Simulation summary

## Pd6In3HfGa2 (Cmmm)
r2SCAN results
cell volume per atom: 16.6 Å³/atom

## Sr2AuAs (strontium gold arsenide) (No. 166)
PBEsol results
cell volume per atom: 30.9 Å³/atom

## In6PSb5 (No. 21)
PET-MAD-S 1.6 (machine-learned potential) results
cell volume per atom: 33.2 Å³/atom

## CsHO (Cmc21)
PBEsol results
cell volume per atom: 17.5 Å³/atom